Computed values

crystal & symmetry & system & method & remark & net spin moment of the cell [μB] & largest spin moment on one atom [μB] \\
\hline
Hf4ZrTi3S16 & P-3m1 & neutral Hf vacancy (site 2 of 2), 24-atom cell & PBE+D3(BJ) & doubtful: the moment doesn't fit the electron count, so bands are partly filled on this k-mesh & 2.132 & 0.247 \\
ordered Hf0.25Ti0.25Zr0.5O2 & Fmm2, No. 42 & substitutional phosphorus on the oxygen site (4-fold site), 1-in-16 replacement & AM05+U & - & 1.001 & 0.291 \\